compound	symmetry	system	method	remark	atomic p spin population ρ_p (PAW sphere) [electrons]
alpha-quartz SiO2	P3_221, trigonal	N_O-Sn_Si, charge 0, spin 1/2, about C1 symmetry, nucleus: O with 2 Si at 1.61 to 1.62 Å, 2.65 Å from the atom with the most spin	HSE06	-	0.034
baddeleyite-type HfO2	-	point defect Ni_Hf, charge +1, spin 1/2, about C1 symmetry, nucleus: O with 1 Ni at 1.85 Å and 2 Hf at 2.10 to 2.14 Å, 2.55 Å from the atom with the most spin	HSE06	a lower, rearranged state exists; the ground state is unsure	0.033